DFT results

Q: What does GGA-PBEsol give for the (010) surface of Al2BAs3 (Imm2) (11.4 Å film)?
A: The electron affinity is 4.11 eV.

Q: What does PET-OMAD-S (machine-learned potential) give for monoclinic Cs2Cu2Cd2SeS3 (#8)?
A: The E_form is -0.70 eV/atom.